Computed values

| Crystal | Symmetry | System | Functional | Remark | d(Zr–N) of the most stretched bond at tensile strain ε = 10% [angstrom] | d(Zr–N) of the most stretched bond at tensile strain ε = 12.5% [angstrom] | d(Zr–N) of the most stretched bond at tensile strain ε = 13.4% [angstrom] | d(Zr–N) of the most stretched bond at tensile strain ε = 15% [angstrom] | d(Zr–N) of the most stretched bond at tensile strain ε = 17.5% [angstrom] |
|---|---|---|---|---|---|---|---|---|---|
| ZrN | Fm-3m | under a constant hydrostatic pressure of 8 GPa, in tension along [100], other stresses relaxed, stress and strain counted from the hydrostatic state | DFT (r2SCAN) | past the first instability in r2SCAN | 2.498 | 2.555 | 2.577 | 2.612 | 2.669 |